Computed values

Fe₂CuAl₃ (space group P4/mmm, #123), -1.5% uniaxial deformation along [110] by PET-OMat-S (machine-learned potential) => strain energy E_s 2.032 meV per atom, axial stress under uniaxial loading (tensile positive) -3.478 GPa
Hf5Pt3 (space group P-4m2), +3% uniaxial strain along [001] by PET-MAD-S 1.6 (machine-learned potential) => strain energy E_s 10.85 meV per atom, axial stress under uniaxial loading (tensile positive) 6.281 GPa
Ga2SeS (space group R3m), -0.5% uniaxial strain along [1-100] by r²SCAN+D3(BJ) => strain energy E_s 0.187 meV per atom, axial stress under uniaxial loading (tensile positive) -0.522 GPa
Cs₂LiInCl₆ (space group P3̄m1, #164), +0.75% uniaxial deformation along [11̄00] by DFT (PBEsol) => strain energy E_s 0.116 meV per atom, axial stress under uniaxial loading (tensile positive) 0.175 GPa
CdI2-type SnSe₂, +1% uniaxial deformation along [0001] by r²SCAN+D3(BJ) => strain energy E_s 0.142 meV per atom, axial stress under uniaxial loading (tensile positive) 0.248 GPa
tetragonal SrC2 (space group I4/mmm), -4.5% biaxial strain in the (001) plane, other dimensions held by MACE-MPA-0+D3(BJ) (machine-learned potential) => strain energy E_s 44.80 meV per atom, half-trace of the in-plane stress tensor (compression negative) -9.681 GPa
Ga₄B₂As₃Sb₃ (space group P3m1, #156), (0001) in-plane biaxial strain of +1.5%, no out-of-plane cell relaxation by DFT (PBEsol) => strain energy E_s 4.613 meV per atom, half-trace of the in-plane stress tensor (compression negative) 2.143 GPa
LiO (space group P6̄2m, #189), ε = +3% along [11̄00], all other strain components zero by PET-OMAD-S (machine-learned potential) => strain energy E_s 3.422 meV per atom, axial stress under uniaxial loading (tensile positive) 4.411 GPa
Ga5P4Sb (space group Imm2), +1% biaxial strain in the (100) plane by GFN1-xTB (tight binding) => strain energy E_s 2.011 meV per atom, half-trace of the in-plane stress tensor (compression negative) 1.328 GPa
Cd5Se3Te2 (space group R3m), +1.5% uniaxial strain along [0001] by DFT (PBEsol) => strain energy E_s 1.191 meV per atom, axial stress under uniaxial loading (tensile positive) 0.840 GPa
BiAsO₄ (space group I4₁/a, #88), (110) in-plane biaxial strain of -0.5% by DFT (r2SCAN) => strain energy E_s 0.378 meV per atom, half-trace of the in-plane stress tensor (compression negative) -0.959 GPa
KLi₂F₃ (space group Immm, #71), (010) in-plane biaxial strain of +1.6% by PET-MAD-S 1.6 (machine-learned potential) => strain energy E_s 1.429 meV per atom, half-trace of the in-plane stress tensor (compression negative) 1.216 GPa
Cd3ZnTe4 (space group Amm2), +3% uniaxial strain along [100] by DFT (PBEsol) => strain energy E_s 3.811 meV per atom, axial stress under uniaxial loading (tensile positive) 1.244 GPa
Ti₃ReNi₂ (space group P4/mmm, #123), -1.5% uniaxial deformation along [100] by MACE-MPA-0 (machine-learned potential) => strain energy E_s 1.580 meV per atom, axial stress under uniaxial loading (tensile positive) -2.350 GPa
MgCu₂In₂S₅ (space group Cm, #8), (010) in-plane biaxial strain of +1.5% by r²SCAN+D4 => strain energy E_s 3.619 meV per atom, half-trace of the in-plane stress tensor (compression negative) 1.806 GPa
Cu3Au-type CrPt₃, (110) in-plane biaxial strain of +2.25%, no out-of-plane cell relaxation by DFT (r2SCAN) (remark: doubtful) => strain energy E_s 23.36 meV per atom
MgZn3Se3Te (space group P3m1), +0.5% biaxial strain in the (11-20) plane by DFT (r2SCAN) => strain energy E_s 0.395 meV per atom, half-trace of the in-plane stress tensor (compression negative) 0.502 GPa
thortveitite-type In₂Si₂O₇, -1% uniaxial deformation along [001] by PET-MAD-S 1.6 (machine-learned potential) => strain energy E_s 0.556 meV per atom, axial stress under uniaxial loading (tensile positive) -1.462 GPa
Si₃GeSn₂ (space group I4̄m2, #119), (001) in-plane biaxial strain of +2% by DFT-LDA => strain energy E_s 6.614 meV per atom, half-trace of the in-plane stress tensor (compression negative) 2.138 GPa
Al₄CO₄ (space group Cmc2₁, #36), +1% uniaxial deformation along [010] by r²SCAN+D3(BJ)-ATM => strain energy E_s 0.505 meV per atom, axial stress under uniaxial loading (tensile positive) 1.320 GPa
wurtzite GaN (space group P63mc), +2.4% uniaxial strain along [1-100], other dimensions held by DFT (PBEsol) => strain energy E_s 6.714 meV per atom, axial stress under uniaxial loading (tensile positive) 7.980 GPa
Li₂PbGeS₃Se (space group Cm, #8), (010) in-plane biaxial strain of -1% by DFT-LDA => strain energy E_s 1.095 meV per atom, half-trace of the in-plane stress tensor (compression negative) -0.865 GPa
MgCdZnS₃ (space group P3m1, #156), (0001) in-plane biaxial strain of -1.2% by DFT (r2SCAN) => strain energy E_s 2.456 meV per atom, half-trace of the in-plane stress tensor (compression negative) -1.375 GPa
MgAgCl₃ (space group R3̄, #148), (0001) in-plane biaxial strain of +4.5% by DFT-LDA => strain energy E_s 11.04 meV per atom, half-trace of the in-plane stress tensor (compression negative) 2.937 GPa
HgZn4Te5 (space group R3m), -1.5% uniaxial strain along [1-100] by DFT (PBEsol) => strain energy E_s 1.179 meV per atom, axial stress under uniaxial loading (tensile positive) -0.856 GPa
GaBNAs (space group P6̄m2, #187), (0001) in-plane biaxial strain of -3% by r²SCAN+D3(BJ) => strain energy E_s 54.87 meV per atom, half-trace of the in-plane stress tensor (compression negative) -19.48 GPa
AgNCO (space group P2₁/m, #11), (001) in-plane biaxial strain of +2%, no out-of-plane cell relaxation by r²SCAN+D3(BJ) => strain energy E_s 1.595 meV per atom, half-trace of the in-plane stress tensor (compression negative) 0.845 GPa
RbCa₂Cl₅ (space group Immm, #71), strained +2.4% in shear between [010] and [100] by DFT (r2SCAN) => strain energy E_s 0.391 meV per atom, τ_shear 0.192 GPa
zinc-blende ZnS, ε = +3% along [110], all other strain components zero by PET-MAD-S 1.6 (machine-learned potential) => strain energy E_s 6.658 meV per atom, axial stress under uniaxial loading (tensile positive) 3.612 GPa
β-ZrMo₂O₈, +2% uniaxial deformation along [100] by DFT (r2SCAN) => strain energy E_s 1.509 meV per atom, axial stress under uniaxial loading (tensile positive) 1.882 GPa
HfTi₃Mo₂Pt₂ (space group I4mm, #107), (110) in-plane biaxial strain of +1.2% by PET-OMat-S (machine-learned potential) => strain energy E_s 2.964 meV per atom, half-trace of the in-plane stress tensor (compression negative) 2.476 GPa
hexagonal La₂O₃ (space group P3̄m1, #164), strained +5.4% in shear between [11̄00] and [0001] by SCAN => strain energy E_s 9.621 meV per atom, τ_shear 3.560 GPa